Computed values

compound	space group	method	result
Ni12IrGe3	P4/mmm	r2SCAN meta-GGA	mean atomic volume 11.2 Å3/atom
SnIrO4	Cmmm	r2SCAN meta-GGA	⟨V_Bader⟩(Sn) 10.0 Å³; ⟨V_Bader⟩(Ir) 12.4 Å³; ⟨V_Bader⟩(O) 11.6 Å³
BaGd2NiO5	Immm	r²SCAN+U	bulk modulus B_0 139 GPa
YScBiTe	R3m	r²SCAN+rVV10	interband contribution to ε_2 at 3 eV 10; interband contribution to ε_2 at 5 eV 9.2